According to r²SCAN, CuTa4Te4Se4 (space group F-43m, cubic) has a plasma frequency of 1.76 eV, a rms Fermi velocity of 2.17 ×10⁵ m/s and a resistivity times mean free path of 40.6 ×10⁻¹⁶ Ω m².
According to r²SCAN, MgMnIr4Ga2 (space group P4/mmm, tetragonal) has a plasma frequency of 4.16 eV, a rms Fermi velocity of 4.95 ×10⁵ m/s, a resistivity times mean free path of 15.1 ×10⁻¹⁶ Ω m², a lowest plasma frequency of 4.04 eV, a highest plasma frequency of 4.22 eV and a resistivity times mean free path along best axis of 15.0 ×10⁻¹⁶ Ω m².